First-principles data

Compound; System; Method; Remark; lg of the uptake rate on surface-oxidised Cu relative to that on SiOCH, at 250 °C; lg of the uptake rate on surface-oxidised Cu relative to that on SiOCH, at 350 °C
Cu2O(100) with 5.6 bridging OH per nm² (a model of copper's native oxide) versus methylated amorphous SiO2 (a model of SiOCH), with 2.8 Si-CH3 and 1.4 OH per nm²; "initial uptake of bis(ethylcyclopentadienyl)ruthenium after the inhibitor acetic acid (100 Pa; a layer with a one-molecule gap in each cell wherever it stays, which leaves SiOCH with none), precursor at 10 Pa"; transition-state theory on rev-vdW-DF2//r2SCAN+rVV10 (no better than guessing on published processes); "this method missed its lab check on sticking probabilities; first steps on ideal surfaces, not a film's selectivity; one patch of a glass that a learned potential made; the slab may have a lower form; this approach missed its lab check on selectivity; uptake on SiOCH may be too high; uptake on oxidised Cu may be too low"; -0.7; -1.2